Simulation summary

Cu2ZrTeSeS (#12) by r²SCAN -> zz component of the Zr electric-field-gradient tensor in its principal axis system -5.02 ×10²¹ V/m², Zr quadrupolar asymmetry parameter η_Q 0.45, Zr quadrupolar coupling magnitude 21.4 MHz, highest NQR transition frequency for Zr 6.18 MHz, zz component of the Te electric-field-gradient tensor in its principal axis system -11.8 ×10²¹ V/m², Te quadrupolar asymmetry parameter η_Q 0.52
SrLaPt2P2 (#194) by r²SCAN -> zz component of the Sr electric-field-gradient tensor in its principal axis system -3.89 ×10²¹ V/m², Sr quadrupolar asymmetry parameter η_Q 0.00, Sr quadrupolar coupling magnitude 28.7 MHz, highest NQR transition frequency for Sr 4.78 MHz, zz component of the La electric-field-gradient tensor in its principal axis system -3.16 ×10²¹ V/m², La quadrupolar asymmetry parameter η_Q 0.00
V2Mo8Al (#12) by r²SCAN -> zz component of the V electric-field-gradient tensor in its principal axis system -1.78 ×10²¹ V/m², V quadrupolar asymmetry parameter η_Q 0.49, V quadrupolar coupling magnitude 2.23 MHz, highest NQR transition frequency for V 0.467 MHz, zz component of the Al electric-field-gradient tensor in its principal axis system 0.10 ×10²¹ V/m², Al quadrupolar asymmetry parameter η_Q 0.02
C12H12Br2Cl2CuN2 (P-1) by r2SCAN+rVV10 -> zz component of the Cl electric-field-gradient tensor in its principal axis system 34.7 ×10²¹ V/m², Cl quadrupolar asymmetry parameter η_Q 0.15, Cl quadrupolar coupling magnitude 68.5 MHz, highest NQR transition frequency for Cl 34.4 MHz
Na2LiRhH6 (P-3m1) by r²SCAN -> zz component of the Na electric-field-gradient tensor in its principal axis system 1.35 ×10²¹ V/m², Na quadrupolar asymmetry parameter η_Q 0.00, Na quadrupolar coupling magnitude 3.40 MHz, highest NQR transition frequency for Na 1.70 MHz, zz component of the Li electric-field-gradient tensor in its principal axis system -0.31 ×10²¹ V/m², Li quadrupolar asymmetry parameter η_Q 0.00
Sc5Si2Bi (#140) by r²SCAN -> zz component of the Si electric-field-gradient tensor in its principal axis system 2.54 ×10²¹ V/m², Si quadrupolar asymmetry parameter η_Q 0.19, zz component of the Bi electric-field-gradient tensor in its principal axis system 10.1 ×10²¹ V/m², Bi quadrupolar asymmetry parameter η_Q 0.00, Bi quadrupolar coupling magnitude 103 MHz, highest NQR transition frequency for Bi 17.2 MHz
Sc2HfZnN (#123) by r²SCAN -> zz component of the Sc electric-field-gradient tensor in its principal axis system -7.13 ×10²¹ V/m², Sc quadrupolar asymmetry parameter η_Q 0.27, Sc quadrupolar coupling magnitude 37.9 MHz, highest NQR transition frequency for Sc 8.07 MHz, zz component of the Hf electric-field-gradient tensor in its principal axis system -43.7 ×10²¹ V/m², Hf quadrupolar asymmetry parameter η_Q 0.00
BaTaTeO6 (#163) by r²SCAN -> zz component of the Ba electric-field-gradient tensor in its principal axis system -3.26 ×10²¹ V/m², Ba quadrupolar asymmetry parameter η_Q 0.00, Ba quadrupolar coupling magnitude 18.6 MHz, highest NQR transition frequency for Ba 9.30 MHz, zz component of the Ta electric-field-gradient tensor in its principal axis system -1.55 ×10²¹ V/m², Ta quadrupolar asymmetry parameter η_Q 0.00
Mg30NiMnO32 (#123) by r2SCAN+U -> zz component of the Ni electric-field-gradient tensor in its principal axis system 0.44 ×10²¹ V/m², Ni quadrupolar asymmetry parameter η_Q 0.00, Ni quadrupolar coupling magnitude 1.72 MHz, highest NQR transition frequency for Ni 0.858 MHz, zz component of the Mn electric-field-gradient tensor in its principal axis system -0.051 ×10²¹ V/m², Mn quadrupolar asymmetry parameter η_Q 0.00
CdZn4Te4S (Imm2) by r2SCAN+rVV10 -> zz component of the Cd electric-field-gradient tensor in its principal axis system 1.53 ×10²¹ V/m², Cd quadrupolar asymmetry parameter η_Q 0.33, zz component of the S electric-field-gradient tensor in its principal axis system -1.41 ×10²¹ V/m², S quadrupolar asymmetry parameter η_Q 0.10, S quadrupolar coupling magnitude 2.36 MHz, highest NQR transition frequency for S 1.18 MHz
LaMg2Pd9 (P4/mmm) by r²SCAN -> zz component of the La electric-field-gradient tensor in its principal axis system -3.62 ×10²¹ V/m², La quadrupolar asymmetry parameter η_Q 0.00, La quadrupolar coupling magnitude 18.0 MHz, highest NQR transition frequency for La 3.86 MHz, zz component of the Mg electric-field-gradient tensor in its principal axis system -0.16 ×10²¹ V/m², Mg quadrupolar asymmetry parameter η_Q 0.00
Ba2Pt4Ga3Sb (#115) by r²SCAN -> zz component of the Ba electric-field-gradient tensor in its principal axis system 1.43 ×10²¹ V/m², Ba quadrupolar asymmetry parameter η_Q 0.18, Ba quadrupolar coupling magnitude 8.15 MHz, highest NQR transition frequency for Ba 4.10 MHz, zz component of the Sb electric-field-gradient tensor in its principal axis system -12.5 ×10²¹ V/m², Sb quadrupolar asymmetry parameter η_Q 0.00
YRuIrGa2 (#119) by r²SCAN -> zz component of the Ga electric-field-gradient tensor in its principal axis system 4.14 ×10²¹ V/m², Ga quadrupolar asymmetry parameter η_Q 0.06, Ga quadrupolar coupling magnitude 17.1 MHz, highest NQR transition frequency for Ga 8.56 MHz
LaSc2Pd4Zn (#166) by r²SCAN -> zz component of the La electric-field-gradient tensor in its principal axis system -2.63 ×10²¹ V/m², La quadrupolar asymmetry parameter η_Q 0.00, La quadrupolar coupling magnitude 13.1 MHz, highest NQR transition frequency for La 2.80 MHz, zz component of the Sc electric-field-gradient tensor in its principal axis system 3.57 ×10²¹ V/m², Sc quadrupolar asymmetry parameter η_Q 0.00
BaAg2GeSe4 (#23) by r2SCAN+rVV10 -> zz component of the Ag electric-field-gradient tensor in its principal axis system -12.6 ×10²¹ V/m², Ag quadrupolar asymmetry parameter η_Q 0.50, zz component of the Ba electric-field-gradient tensor in its principal axis system -3.06 ×10²¹ V/m², Ba quadrupolar asymmetry parameter η_Q 0.33, Ba quadrupolar coupling magnitude 17.5 MHz, highest NQR transition frequency for Ba 8.88 MHz
LiSmSn2 (#63) by r²SCAN -> zz component of the Li electric-field-gradient tensor in its principal axis system 0.05 ×10²¹ V/m², Li quadrupolar asymmetry parameter η_Q 0.18, Li quadrupolar coupling magnitude 0.044 MHz, highest NQR transition frequency for Li 0.022 MHz
Y2Pd4AlSi3 (#115) by r²SCAN -> zz component of the Y electric-field-gradient tensor in its principal axis system 3.19 ×10²¹ V/m², Y quadrupolar asymmetry parameter η_Q 0.75, zz component of the Al electric-field-gradient tensor in its principal axis system -1.63 ×10²¹ V/m², Al quadrupolar asymmetry parameter η_Q 0.00, Al quadrupolar coupling magnitude 5.77 MHz, highest NQR transition frequency for Al 1.73 MHz
Li4AmSb2 (#166) by r²SCAN -> zz component of the Sb electric-field-gradient tensor in its principal axis system 2.65 ×10²¹ V/m², Sb quadrupolar asymmetry parameter η_Q 0.00, Sb quadrupolar coupling magnitude 34.8 MHz, highest NQR transition frequency for Sb 10.4 MHz
La2BiTe (R-3m) by r2SCAN+rVV10 -> zz component of the La electric-field-gradient tensor in its principal axis system 0.25 ×10²¹ V/m², La quadrupolar asymmetry parameter η_Q 0.00, La quadrupolar coupling magnitude 1.23 MHz, highest NQR transition frequency for La 0.264 MHz, zz component of the Bi electric-field-gradient tensor in its principal axis system 3.30 ×10²¹ V/m², Bi quadrupolar asymmetry parameter η_Q 0.00
barium tellurate (#88) by r²SCAN -> zz component of the O electric-field-gradient tensor in its principal axis system 15.2 ×10²¹ V/m², O quadrupolar asymmetry parameter η_Q 0.05, O quadrupolar coupling magnitude 9.43 MHz, highest NQR transition frequency for O 2.83 MHz
Na2PuAgSb2 (Pmc21) by r2SCAN+rVV10 -> zz component of the Ag electric-field-gradient tensor in its principal axis system 4.60 ×10²¹ V/m², Ag quadrupolar asymmetry parameter η_Q 0.93
Mg4PdZn (I422) by r²SCAN -> zz component of the Mg electric-field-gradient tensor in its principal axis system -1.54 ×10²¹ V/m², Mg quadrupolar asymmetry parameter η_Q 0.72, Mg quadrupolar coupling magnitude 7.41 MHz, highest NQR transition frequency for Mg 2.05 MHz, zz component of the Pd electric-field-gradient tensor in its principal axis system -5.88 ×10²¹ V/m², Pd quadrupolar asymmetry parameter η_Q 0.00
Mg6Rh (#63) by r²SCAN -> zz component of the Rh electric-field-gradient tensor in its principal axis system 2.85 ×10²¹ V/m², Rh quadrupolar asymmetry parameter η_Q 0.64
Tl3Ce2YS6 (#12) by r2SCAN+rVV10 -> zz component of the Y electric-field-gradient tensor in its principal axis system 1.63 ×10²¹ V/m², Y quadrupolar asymmetry parameter η_Q 0.35